{"compound": "ordered Ca₃Sn₀.₅Ge₀.₅O", "space_group": "#123", "method": "GGA-PBEsol", "remark": "doubtful", "c44 [GPa]": 52.89, "ν_VRH": 0.191, "isotropic aggregate VP [km/s]": 5.855, "S-wave velocity of the polycrystalline material [km/s]": 3.618, "elastic Debye temperature θD [K]": 430.2}
{"compound": "Fe₃Co₃LiSi₄", "space_group": "#160", "method": "PET-OMat-S (machine-learned potential)", "c44 [GPa]": 65.05, "maximum zone-centre phonon frequency ω_max of the modelled cell [1/cm]": 532.3, "ν_VRH": 0.298, "isotropic aggregate VP [km/s]": 6.889, "S-wave velocity of the polycrystalline material [km/s]": 3.695, "elastic Debye temperature θD [K]": 543.3}
{"compound": "TiZrHfSiO₈", "space_group": "#119", "method": "MACE-MPA-0 (machine-learned potential)", "c44 [GPa]": 51.32, "maximum zone-centre phonon frequency ω_max of the modelled cell [1/cm]": 907.5, "enthalpy of mixing ΔH_mix from the I4̄m2 end members Zr₂TiSiO₈ and Hf₂TiSiO₈ [meV/atom]": -3.091, "ν_VRH": 0.343, "isotropic aggregate VP [km/s]": 7.291, "S-wave velocity of the polycrystalline material [km/s]": 3.568}
{"compound": "CoCdO₂", "space_group": "#166", "method": "MACE-MPA-0 (machine-learned potential)", "c44 [GPa]": 61.00}
{"compound": "W₃Ge₂Si₄", "space_group": "#139", "method": "PET-OMat-S (machine-learned potential)", "c44 [GPa]": 149.0, "ν_VRH": 0.209}
{"compound": "TaNb3N4", "space_group": "P-6m2", "method": "MACE-MPA-0 (machine-learned potential)", "c44 [GPa]": 169.7}
{"compound": "BiSbSe₃", "space_group": "#160", "method": "PET-OMat-S+D3(BJ) (machine-learned potential)", "c44 [GPa]": 22.14, "ν_VRH": 0.288}
{"compound": "chalcopyrite MgSiAs₂", "method": "r²SCAN", "c44 [GPa]": 47.83, "ν_VRH": 0.289, "isotropic aggregate VP [km/s]": 5.530, "S-wave velocity of the polycrystalline material [km/s]": 3.014, "elastic Debye temperature θD [K]": 350.0}
{"compound": "LuGe2NbO8", "space_group": "I-4m2", "method": "r²SCAN", "c44 [GPa]": 84.59, "maximum zone-centre phonon frequency ω_max of the modelled cell [1/cm]": 908.1, "ν_VRH": 0.312, "isotropic aggregate VP [km/s]": 7.117, "S-wave velocity of the polycrystalline material [km/s]": 3.723, "elastic Debye temperature θD [K]": 546.4}
{"compound": "Al₄ZnCu", "space_group": "#97", "method": "PET-MAD-S 1.6 (machine-learned potential)", "c44 [GPa]": 32.75}
{"compound": "ordered Mg₀.₅Cd₀.₅Te", "space_group": "#122", "method": "MACE-MPA-0 (machine-learned potential)", "c44 [GPa]": 17.30, "ν_VRH": 0.338, "isotropic aggregate VP [km/s]": 3.260, "S-wave velocity of the polycrystalline material [km/s]": 1.613, "elastic Debye temperature θD [K]": 163.8}
{"compound": "ZnSe", "space_group": "#129", "method": "PBE+D3(BJ)", "c44 [GPa]": 20.90}
{"compound": "VCsF₄", "space_group": "#189", "method": "PET-OMat-S (machine-learned potential)", "c44 [GPa]": 9.95, "ν_VRH": 0.267, "isotropic aggregate VP [km/s]": 3.540, "S-wave velocity of the polycrystalline material [km/s]": 1.996, "elastic Debye temperature θD [K]": 248.0}
{"compound": "LuAsS₄", "space_group": "#141", "method": "SevenNet-0 (machine-learned potential)", "c44 [GPa]": 15.71, "maximum zone-centre phonon frequency ω_max of the modelled cell [1/cm]": 373.6, "ν_VRH": 0.331, "isotropic aggregate VP [km/s]": 3.828, "S-wave velocity of the polycrystalline material [km/s]": 1.925, "elastic Debye temperature θD [K]": 221.0}
{"compound": "ScGaO3", "space_group": "R32", "method": "MACE-MPA-0+D3(BJ) (machine-learned potential)", "c44 [GPa]": 73.31, "maximum zone-centre phonon frequency ω_max of the modelled cell [1/cm]": 646.4, "ν_VRH": 0.312, "isotropic aggregate VP [km/s]": 7.625, "S-wave velocity of the polycrystalline material [km/s]": 3.982, "elastic Debye temperature θD [K]": 600.4}
{"compound": "Co₁₂MgLiP₈", "space_group": "#187", "method": "PET-OMat-S (machine-learned potential)", "c44 [GPa]": 95.27, "maximum zone-centre phonon frequency ω_max of the modelled cell [1/cm]": 458.7, "enthalpy of mixing ΔH_mix from the P6̄m2 end members MgCo₆P₄ and LiCo₆P₄ [meV/atom]": -1.489, "ν_VRH": 0.284, "isotropic aggregate VP [km/s]": 7.023, "S-wave velocity of the polycrystalline material [km/s]": 3.858}
{"compound": "InScO₃", "space_group": "#161", "method": "MACE-MPA-0 (machine-learned potential)", "c44 [GPa]": 70.87, "ν_VRH": 0.308, "isotropic aggregate VP [km/s]": 6.857, "S-wave velocity of the polycrystalline material [km/s]": 3.614, "elastic Debye temperature θD [K]": 516.6}
{"compound": "CdHg3Zn4Se8", "space_group": "R3m", "method": "MACE-MPA-0 (machine-learned potential)", "c44 [GPa]": 14.39, "maximum zone-centre phonon frequency ω_max of the modelled cell [1/cm]": 191.9, "enthalpy of mixing ΔH_mix from the R3m end members CdZnSe₂ and HgZnSe₂ [meV/atom]": 0.285, "ν_VRH": 0.339, "isotropic aggregate VP [km/s]": 3.329, "S-wave velocity of the polycrystalline material [km/s]": 1.642}
{"compound": "ordered Hf₀.₅Ti₀.₅C", "space_group": "#123", "method": "MACE-MPA-0 (machine-learned potential)", "c44 [GPa]": 173.8, "ν_VRH": 0.191, "isotropic aggregate VP [km/s]": 7.457, "S-wave velocity of the polycrystalline material [km/s]": 4.611, "elastic Debye temperature θD [K]": 669.4}
{"compound": "InGaSbBi", "space_group": "R3m", "method": "PET-OMat-S (machine-learned potential)", "c44 [GPa]": 15.00}
{"compound": "NaAlSSe", "space_group": "R3m", "method": "PET-OMAD-S (machine-learned potential)", "c44 [GPa]": 25.96}
{"compound": "ordered Hf₀.₈Ti₀.₂C", "space_group": "#166", "method": "SevenNet-l3i5 (machine-learned potential)", "c44 [GPa]": 187.1, "ν_VRH": 0.209}
{"compound": "AlGaNP", "space_group": "#156", "method": "SevenNet-0 (machine-learned potential)", "c44 [GPa]": 35.26, "ν_VRH": 0.340, "calculated Vickers hardness (empirical relation) [GPa]": 4.806, "isotropic aggregate VP [km/s]": 6.013, "S-wave velocity of the polycrystalline material [km/s]": 2.964, "elastic Debye temperature θD [K]": 391.3}
{"compound": "Fe5Rh2Pd3", "space_group": "P4/mmm", "method": "PET-OMat-S (machine-learned potential)", "c44 [GPa]": 98.27, "maximum zone-centre phonon frequency ω_max of the modelled cell [1/cm]": 240.6}